Simulation summary

Within DFT (LDA), Cu3Zr5 [P4/mmm, no. 123] (under biaxial strain of +1.5% in the (001) plane) is found to have a calculated band gap of 0.0 eV. In2B4PSb5 [P3m1] (+0.75% biaxial strain in the (0001) plane) was studied in r²SCAN+rVV10, where its calculated band gap equals 0.0 eV. Within GW (G0W0 from r²SCAN), Mg3Be2SSe4 [I-4m2, no. 119] is found to have a calculated band gap of 4.4 eV. Li2TeBr6 [R-3, no. 148] was studied in HSE06+D3(BJ), where its calculated band gap equals 3.3 eV. CdP2 [R3m] was studied in DFT (LDA), where its calculated band gap equals 0.0 eV. Experiment gives CdP2 (phase not stated) a band gap of 2.02 eV. Within r²SCAN+D3(BJ), C3H5NO2 [P-1, no. 2] is found to have a calculated band gap of 5.9 eV. Sn2VTi5O2 [Amm2, no. 38] was studied in DFT-PBEsol, where its calculated band gap equals 0.0 eV. AlGa4In3As8 [Pm, no. 6] was studied in GW (G0W0 from r²SCAN), where its calculated band gap equals 0.7 eV. C20H16Br2 [P-1] (+1.6% biaxial strain in the (001) plane) was studied in DSH, where its calculated band gap equals 5.7 eV. AuNaKFrTe2 [P3m1, no. 156] was studied in BEEF-vdW, where its calculated band gap equals 0.0 eV. Within DFT-HSE06, Cd4MgO5 [I4/m, no. 87] (ε = +2% along [100], all other strain components zero) is found to have a calculated band gap of 1.2 eV. Within DFT-PBEsol, Cd6Mg2S5Se3 [P3m1, no. 156] (same cell size and shape as Mg2Zn6S5Se3) is found to have a calculated band gap of 1.0 eV. BiSrCs [P4/nmm, no. 129] was studied in DFT (LDA), where its calculated band gap equals 0.9 eV. Within DFT-PBEsol, Ni3PtRu2Mn2 [C2/m, no. 12] is found to have a calculated band gap of 0.0 eV. Within PBEsol+SOC, CrMo2NbN2 [P4mm, no. 99] is found to have a calculated band gap of 0.0 eV. TaIrCo4 [F-43m] (+1.5% biaxial strain in the (001) plane, other dimensions held) was studied in HISS, where its calculated band gap equals 0.0 eV. Within optB88-vdW, Nb2VAu2 [I4/mmm] is found to have a calculated band gap of 0.0 eV. Within DFT-HSE06, Ga5InAg [P4/mmm, no. 123] (+2.4% biaxial (110) strain at constant perpendicular cell length) is found to have a calculated band gap of 0.0 eV. Within DFT-r2SCAN, Al2Co3Si [P4/mmm, no. 123] (magnetic ordering: ferromagnetic) is found to have a calculated band gap of 0.0 eV. Ga2ZnCuAu4 [P4/mmm, no. 123] (same cell size and shape as Rh4CuZnGa2) was studied in rMS-RPBEl, where its calculated band gap equals 0.0 eV. Co2RhFe [P4/mmm, no. 123] was studied in v2-sregTM, where its calculated band gap equals 0.0 eV. Within B3PW91, CdCu2SiTe4 [C2, no. 5] is found to have a calculated band gap of 1.7 eV. Within HSEsol, ZnNaRbS2 [C2/c, no. 15] is found to have a calculated band gap of 3.3 eV. PtRaCl6 [R-3m, no. 166] (under biaxial strain of +1.5% in the (0001) plane) was studied in DFT-HSE06, where its calculated band gap equals 3.1 eV.